DFT results

r2SCAN+rVV10 run on Ba3BiN (space group P63/mmc), (10-11)-oriented surface, top layer a half layer of N, then 2 Ba finished: perpendicular relaxation of the outermost nitrogen atoms away from the slab's central plane = 0.07 Å
r2SCAN+rVV10 run on skippenite (Bi2TeSe2) (space group R-3m), (0001) surface, ending in Se over Bi finished: perpendicular relaxation of the outermost selenium atoms away from the slab's central plane = -0.01 Å
r2SCAN meta-GGA run on ordered Hf0.875Zr0.125O2 (space group P-1), (100)-oriented surface, top layer 2 O, then 2 O and HfZrO2 finished: perpendicular relaxation of the outermost oxygen atoms away from the slab's central plane = 0.02 Å
r2SCAN meta-GGA run on Cu4Mo5O17 (space group P-1), (100) surface, ending in half a plane of O over O, half a plane of O and O finished: perpendicular relaxation of the outermost oxygen atoms away from the slab's central plane = 0.09 Å
r2SCAN meta-GGA run on Ta2B (space group I4/mcm), (100)-oriented surface, top layer a half layer of B, then Ta finished: perpendicular relaxation of the outermost boron atoms away from the slab's central plane = -0.36 Å
r2SCAN meta-GGA run on Ag3Hf2F14 (space group P-1), (110)-oriented surface, top layer F, then Ag finished: perpendicular relaxation of the outermost fluorine atoms away from the slab's central plane = 0.05 Å
r2SCAN+rVV10 run on La6P5F (space group C2/m), (131) surface, ending in La6P5F over La6P5F finished: perpendicular relaxation of the outermost phosphorus atoms away from the slab's central plane = 0.03 Å, perpendicular relaxation of the outermost fluorine atoms away from the slab's central plane = -0.33 Å
r2SCAN meta-GGA run on Zr5Al3 (space group I4/mcm), (100)-oriented surface, top layer Zr, then Al finished: perpendicular relaxation of the outermost zirconium atoms away from the slab's central plane = -0.26 Å
r2SCAN meta-GGA run on Sr3Ir2C (space group C2/c), (131)-oriented surface, top layer Sr (out of Sr3Ir2C), then Sr2Ir2C (out of Sr3Ir2C) and Sr3Ir2C finished: perpendicular relaxation of the outermost strontium atoms away from the slab's central plane = -0.46 Å
r2SCAN meta-GGA run on tetragonal W5Si3, (101)-oriented surface, top layer W, then Si finished: perpendicular relaxation of the outermost tungsten atoms away from the slab's central plane = -0.43 Å
r2SCAN+U run on Co2(TeO3)F2 (space group Pnma), (010)-oriented surface, top layer F, then Co finished: perpendicular relaxation of the outermost fluorine atoms away from the slab's central plane = 0.00 Å
r2SCAN+rVV10 run on Y8C3N (space group R-3m), (0001)-oriented surface, top layer 4 Y, then C3N finished: perpendicular relaxation of the outermost yttrium atoms away from the slab's central plane = -0.01 Å
r2SCAN meta-GGA run on In (space group I4/mmm), (110)-oriented surface, top layer In, then In finished: perpendicular relaxation of the outermost indium atoms away from the slab's central plane = -0.09 Å
r2SCAN meta-GGA run on chalcopyrite AgGaSe2 (space group I-42d), (110) surface, ending in Se over AgGa finished: perpendicular relaxation of the outermost selenium atoms away from the slab's central plane = 0.41 Å
r2SCAN+U run on WO(PO4) (space group Pna21), (010)-oriented surface, top layer O2P, then O finished: perpendicular relaxation of the outermost phosphorus atoms away from the slab's central plane = -0.61 Å
r2SCAN+U run on Rh2O3(II)-type Fe2O3 (space group Pbcn), (101) surface, ending in O over Fe finished: perpendicular relaxation of the outermost oxygen atoms away from the slab's central plane = -0.44 Å
r2SCAN meta-GGA run on LaRhAsN (space group P4/nmm), (100) surface, ending in LaRhAsN over LaRhAsN finished: perpendicular relaxation of the outermost lanthanum atoms away from the slab's central plane = -0.26 Å, perpendicular relaxation of the outermost rhodium atoms away from the slab's central plane = -0.08 Å, perpendicular relaxation of the outermost arsenic atoms away from the slab's central plane = 0.17 Å, perpendicular relaxation of the outermost nitrogen atoms away from the slab's central plane = -0.36 Å
r2SCAN+rVV10 run on V2O5 (space group Pnma), (100) surface, ending in O over VO2 finished: perpendicular relaxation of the outermost oxygen atoms away from the slab's central plane = -0.12 Å
r2SCAN+U+rVV10 run on Rb2WBr6 (space group C2/m), (110) surface, ending in RbBr3 over W finished: perpendicular relaxation of the outermost bromine atoms away from the slab's central plane = 0.02 Å, perpendicular relaxation of the outermost rubidium atoms away from the slab's central plane = -0.24 Å
r2SCAN meta-GGA run on Hf5TiN6 (space group C2/m), (131)-oriented surface, top layer Hf5TiN6, then Hf5TiN6 finished: perpendicular relaxation of the outermost hafnium atoms away from the slab's central plane = -0.10 Å, perpendicular relaxation of the outermost nitrogen atoms away from the slab's central plane = 0.07 Å, perpendicular relaxation of the outermost titanium atoms away from the slab's central plane = -0.21 Å
r2SCAN+rVV10 run on Ba2LaInTe5 (space group Cmc21), (010)-oriented surface, top layer LaTe, then Te finished: perpendicular relaxation of the outermost tellurium atoms away from the slab's central plane = 0.09 Å, perpendicular relaxation of the outermost lanthanum atoms away from the slab's central plane = -0.21 Å
r2SCAN meta-GGA run on La5Ni2Al3 (space group Cmcm), (110) surface, ending in La over La2Al finished: perpendicular relaxation of the outermost lanthanum atoms away from the slab's central plane = -0.04 Å
r2SCAN meta-GGA run on Hf5N2 (space group C2/c), (100)-oriented surface, top layer Hf, then N finished: perpendicular relaxation of the outermost hafnium atoms away from the slab's central plane = -0.24 Å
r2SCAN meta-GGA run on Zn(N3)2 (space group C2), (100)-oriented surface, top layer N, then N, N and Zn finished: perpendicular relaxation of the outermost nitrogen atoms away from the slab's central plane = -1.38 Å